Simulation summary

crystal & space group & case & method & remark & result \\
\hline
W + Re system (two neutral atoms in free space) & - & lowest state found, impact parameter b = 0, vs. Ecm & scalar-relativistic PBE0 & not checked against measurements & classical turning point at 300 eV 0.979 Å; classical turning point at 1000 eV 0.758 Å; classical turning point at 3000 eV 0.578 Å \\
gas-phase reaction TiI4 + HF → TiFI3 + HI & - & - & transition-state theory on CCSD(T)//PBE0-D3(BJ) & not checked against measurements; the barrier from the reactants' complex may be much higher & lg(k′/s⁻¹) at 200 °C and 100 Pa coreactant partial pressure, pseudo-first-order -1.6; lg(k′/s⁻¹) at 300 °C and 100 Pa coreactant partial pressure, pseudo-first-order -0.7; lg(k′/s⁻¹) at 400 °C and 100 Pa coreactant partial pressure, pseudo-first-order 0.0 \\
CoAl thermal ALD on Al/Co-terminated CoAl(110) using Co(CH2CHCH2)(CO)3 followed by AlH3(N(CH3)3) & - & doses: 10 Pa for 2 s then 100 Pa for 10 s, with 5 s purges & a mean-field microkinetic model on rev-vdW-DF2 (worse than guessing on published processes) & this model missed its lab check; growth from the precursor alone may be false; the model has no sink for the precursor's carbon, so any that stays limits growth; unlimited, CVD-like growth from an endless supply of gas, off the film's composition, with solid C favoured; the co-reactant alone keeps depositing its own metal & net per-cycle Al growth at 200 °C 83000 atoms/nm²; net per-cycle Co growth at 200 °C 2.2 atoms/nm²; net per-cycle Al growth at 300 °C 2e+06 atoms/nm²; net per-cycle Co growth at 300 °C 2.3 atoms/nm²; net per-cycle Al growth at 400 °C 1.1e+07 atoms/nm²; net per-cycle Co growth at 400 °C 2.5 atoms/nm² \\
amorphous InGaZnO4 of low density (4.75 g/cm³) & - & O atom (bonded to 1 In, 1 Ga and 1 Zn; 3.06 Å from the defect) at an O vacancy (charge 0; the missing O was bonded to 2 In and 1 Ga; nearest metals In at 1.7 Å, Ga at 1.7 Å, In at 1.8 Å, Zn at 3.4 Å and In at 3.8 Å) & r2SCAN & such values missed their lab check; a learned potential made the glass; the sign means little, as η is near 1 & ¹⁷O quadrupole coupling constant (C_Q) -4.81 MHz; quadrupolar asymmetry 0.97 \\
Si1 Ti1 & Pnma, orthorhombic & migration of the nitrogen interstitial & r2SCAN & not checked against measurements & Em (3D diffusion, without ZPE) 1.48 eV; 3D migration energy barrier Em with zero-point correction 1.47 eV \\
the gas-phase dissociative ionization e⁻ + SiClI2 → SiI2 + Cl⁺ + 2 e⁻ & - & - & B2GP-PLYP-D3(BJ)//ωB97X-D3(BJ) & not checked against measurements & 0 K thermochemical limit for the reaction 15.84 eV \\
sinoite (Si2N2O) & - & hydrogen–phosphorus defect pair (H_{i}–P_{Si}), charge -1, spin 1/2, about C1 symmetry, nucleus: N with 2 Si at 1.64 to 1.65 Å, 2.76 Å from the atom with the most spin & PBEsol on HSE06 geometries & this charge is never the stable one & isotropic hyperfine parameter A_iso of ¹⁴N 16.9 MHz; axial part b of the ¹⁴N hyperfine interaction (A∥ = a_iso + 2b) 3.10 MHz; ¹⁴N quadrupole coupling constant e²qQ/h 0.97 MHz; spin density integrated over the atom's Voronoi cell 0.071 electrons \\
hydroxylated monoclinic ZrO2(-111), with 4.5 bridging OH per nm² & - & reaction O-H* + WF6 → O-WF5* + HF (first ligand exchange), 1.33 nm² supercell & r2SCAN+rVV10 & - & energy of the slab's highest occupied state with respect to vacuum prior to reaction -6.52 eV; slab ε_LUMO referenced to the vacuum level (before reaction) -2.10 eV \\